formula	system	functional	remark	smallest-magnitude principal value of the ¹⁷⁷Hf hyperfine tensor [MHz]	¹⁷⁷Hf principal hyperfine coupling constant (middle by magnitude) [MHz]	principal component of A(¹⁷⁷Hf) with the largest absolute value [MHz]
monoclinic hafnium(IV) oxide	O interstitial paired with a substitutional W impurity at the Hf site, charge -1, spin 1/2, about C1 symmetry, nucleus: Hf with 8 O at 2.06 to 2.44 Å, 3.4 Å from the atom with the most spin	HSE06	hardly checked against measurements for such a metal; the isotropic part lacks core polarization	24.7	25.7	27.1